{"compound": "non-polar orthorhombic (Pbcn) Hf0.5Zr0.5O2 with Ca on 3.12% of the cation sites and Ta on 6.25% of the cation sites", "system": "stress-free, one quasi-random Zr15Hf14Ta2CaO64 cell", "method": "r2SCAN+rVV10", "mean Bader charge of Ta [e]": 3.05, "mean Bader charge of Hf [e]": 2.74, "mean Bader charge of Zr [e]": 2.70, "mean Bader charge of Ca [e]": 1.59, "mean Bader charge of O [e]": -1.35}
{"compound": "tetragonal (P42/nmc) HfO2 with Ba on 3.12% of the cation sites and Ta on 6.25% of the cation sites", "system": "stress-free, one quasi-random Hf29Ta2BaO64 cell", "method": "r2SCAN+rVV10", "remark": "the tetragonal cell is distorted, and is tetragonal only on average", "mean Bader charge of Ta [e]": 3.02, "mean Bader charge of Hf [e]": 2.74, "mean Bader charge of Ba [e]": 1.53, "mean Bader charge of O [e]": -1.36}